RPBE ΔSCF on r2SCAN+rVV10 geometries predicts that a W atom (bonded to 5 Cl, and to 4 Al of the surface) of intact adsorbed WCl5 on bare (111)-oriented aluminum surface (adsorbate coverage of 0.91 per nm²) (remark: not checked against measurements; may be in another magnetic state; less sure for a transition metal in a compound) has a core-level W 4f7/2 binding-energy shift (relative to W bonded to 6 F in gaseous WF6, after adding the adsorbate-free surface's work function) of -9.66 eV.